Simulation summary

## SiO2/4H-SiC (polar faces), C dangling bond (backed by three Si) with added Cl (charge 0; 0.1 Å into the 4H-SiC from the interface at the C face (000-1) of 4H-SiC; nearest its centre are C at 0.9 Å, Cl at 0.9 Å and Si at 2.2 Å) in a stack
PBEsol on HSE06 geometries results
remark: atoms' shifts narrowly missed their lab check; one small model of the interface
defect-induced initial-state ΔEB(Si 2p) for one atom at a distance of 3.8 Å from the defect center: 0.03 eV

## SiO2/Si(001) (biaxial strain: 1.5%, compressive), Si vacancy (charge -2; 2.1 Å into the Si from the interface; nearest its centre are Si at 1.4 Å, Si at 2.1 Å and Si at 2.1 Å) in a stack
PBEsol on HSE06 geometries results
remark: atoms' shifts narrowly missed their lab check; one small model of the interface
defect-induced initial-state ΔEB(Si 2p) for one atom at a distance of 1.4 Å from the defect center: 0.05 eV
initial-state ΔBE(Si 2p) due to the defect (single atom, 3rd highest ΔBE of 3 site types 2.1 Å from defect center): -1.21 eV
defect-induced Si 2p XPS binding energy shift in the initial-state approximation for an atom located 2.1 Å from the center of the defect, ranked 2nd of the 3 types there in descending order of value: -1.04 eV
initial-state Si 2p BE shift due to the defect for the atom with the highest of 3 distinct values 2.1 Å from its center: -0.78 eV
defect-induced initial-state ΔEB(O 1s) for one atom at a distance of 2.5 Å from the defect center: -0.96 eV
defect-induced initial-state ΔEB(O 1s) for one atom at a distance of 2.9 Å from the defect center: -0.99 eV

## SiO2 on the Si3N4 substrate, Si dangling bond (backed by two N and one O) with As in place of the Si (charge -1; spin moment 1 μB; 0.1 Å into the amorphous Si3N4 from the interface; nearest its centre are As at 0.0 Å, N at 1.8 Å and O at 1.8 Å) in a stack
PBEsol on HSE06 geometries results
remark: atoms' shifts narrowly missed their lab check; one small model of the interface
initial-state Si 2p BE shift due to the defect for the atom with the highest of 3 distinct values 3.4 Å from its center: -0.28 eV
defect-induced initial-state ΔEB(N 1s) for one atom at a distance of 3.4 Å from the defect center: -2.18 eV
defect-induced initial-state ΔEB(O 1s) for one atom at a distance of 3.4 Å from the defect center: -0.33 eV
defect-induced initial-state ΔEB(O 1s) for one atom at a distance of 3.5 Å from the defect center: -0.25 eV

## SiO2 on Si0.75Ge0.25(110) strained to Si, O dangling bond (backed by one Si) with F in place of the O (charge 0; 5.8 Å into the amorphous SiO2 from the interface; nearest its centre are F at 0.0 Å, Si at 1.6 Å and O at 2.6 Å) in a stack
PBEsol on HSE06 geometries results
remark: atoms' shifts narrowly missed their lab check; one small model of the interface
defect-induced initial-state ΔEB(Si 2p) for one atom at a distance of 1.6 Å from the defect center: 0.39 eV
initial-state contribution to the defect-induced O 1s binding-energy shift ΔEB, averaged over 2 atoms 2.6 Å from the defect center (algebraically lower of 2 distinct shifts at that distance): 0.17 eV
defect-induced O 1s core-level binding energy shift (initial-state approximation, single atom at 2.6 Å from the defect centre, higher-valued of 2 groups there): 0.23 eV
defect-induced O 1s BE shift without final-state effects (mean of 2 atoms 3.3 Å from the defect center): -0.09 eV
defect-induced initial-state ΔEB(Si 2p) for one atom at a distance of 3.4 Å from the defect center: 0.12 eV
defect-induced initial-state ΔEB(O 1s) for one atom at a distance of 3.4 Å from the defect center: -0.22 eV

## HfO2/SiO2 on strained Si0.75Ge0.25(001) lattice-matched in plane to Si, Si dangling bond (backed by two Ge and one Si) with P in place of the Si (charge 0; 0.5 Å into the Si0.75Ge0.25 from the Si0.75Ge0.25/SiO2 interface at the channel's lower face; nearest its centre are P at 0.0 Å, Si at 2.3 Å and Ge at 2.3 Å) in a stack
PBEsol on HSE06 geometries results
remark: atoms' shifts narrowly missed their lab check; one small model of the interface; the alloy is an ordered stand-in
defect-induced initial-state ΔEB(Si 2p) for one atom at a distance of 2.3 Å from the defect center: 0.15 eV
defect-induced initial-state ΔEB(Ge 2p) for one atom at a distance of 2.3 Å from the defect center: 0.22 eV
defect-induced initial-state ΔEB(Ge 2p) for one atom at a distance of 2.4 Å from the defect center: 0.22 eV
defect-induced initial-state ΔEB(O 1s) for one atom at a distance of 3.3 Å from the defect center: -0.03 eV
initial-state contribution to the defect-induced O 1s binding-energy shift ΔEB, averaged over 3 atoms 3.5 Å from the defect center (algebraically lower of 2 distinct shifts at that distance): -0.09 eV
defect-induced O 1s core-level binding energy shift (initial-state approximation, single atom at 3.5 Å from the defect centre, higher-valued of 2 groups there): -0.04 eV